DFT results

Crystal & Space group & System & Functional & Result & expt. \\
\hline
Rb2SnAs2 & Ibam & - & GGA-PBE & volumetric mass density 3.84 g/cc; energy relative to competing phases -16 meV per atom; E_coh 2.55 eV/atom & - \\
PbP2N4 & #8 & - & r²SCAN+rVV10 & volumetric mass density 6.01 g/cc; energy relative to competing phases -46 meV per atom; E_coh 4.60 eV/atom & - \\
Na4Al3Ge3O12Cl & #218 & - & r²SCAN & volumetric mass density 2.79 g/cc; energy relative to competing phases -12 meV per atom; E_coh 5.12 eV/atom & - \\
BaV3O6(AsO3)(TeO3) & #173 & - & GGA-PBEsol & volumetric mass density 4.58 g/cc & - \\
LaMgPd & #189 & - & GGA-PBEsol & volumetric mass density 6.45 g/cc; DOS(EF) 0.72 per eV per atom & - \\
Tl2Ba3I8 & #5 & - & r²SCAN & volumetric mass density 5.23 g/cc; energy relative to competing phases 26 meV per atom; E_coh 3.22 eV/atom & - \\
Ba5Sb2O2 & #123 & - & r²SCAN & volumetric mass density 5.27 g/cc; E_coh 4.30 eV/atom & - \\
RbK2CoF6 & #166 & spin polarisation off & r²SCAN+U & volumetric mass density 3.16 g/cc & - \\
Tc2Al3 & #164 & - & r²SCAN+rVV10 & volumetric mass density 5.61 g/cc; energy relative to competing phases 348 meV per atom; E_coh 5.05 eV/atom; DOS(EF) 0.78 per eV per atom & density 6.022 g/cm³ (X-ray) \\
KNbO2 & #194 & - & rev-vdW-DF2 & volumetric mass density 5.39 g/cc; energy relative to competing phases 8 meV per atom & - \\
distrontium nitride (Sr2N) & #164 & - & r²SCAN & volumetric mass density 3.51 g/cc; energy relative to competing phases -92 meV per atom; E_coh 3.47 eV/atom; DOS(EF) 0.28 per eV per atom & Sr2N (R-3m): density 3.547 g/cm³ (X-ray) \\
α-tin(II) oxide & - & - & vdW-DF-cx & volumetric mass density 6.50 g/cc; energy relative to competing phases -31 meV per atom; DOS(EF) 0.03 per eV per atom & density 6.45 g/cm³ (tetragonal, 298 K) \\
La3MgON3 & #160 & - & r²SCAN & volumetric mass density 5.96 g/cc; energy relative to competing phases 85 meV per atom; E_coh 5.64 eV/atom & - \\
ScRu3Si2 & #191 & - & r²SCAN & volumetric mass density 7.27 g/cc; E_coh 5.95 eV/atom; DOS(EF) 0.627 per eV per atom & - \\
CsCuIn2S4 & P-4m2 & - & r²SCAN+rVV10 & volumetric mass density 4.62 g/cc; energy relative to competing phases 25 meV per atom; E_coh 3.71 eV/atom & - \\
Li2IrH & Immm & - & r²SCAN & volumetric mass density 8.39 g/cc; E_coh 3.37 eV/atom; DOS(EF) 0.303 per eV per atom & - \\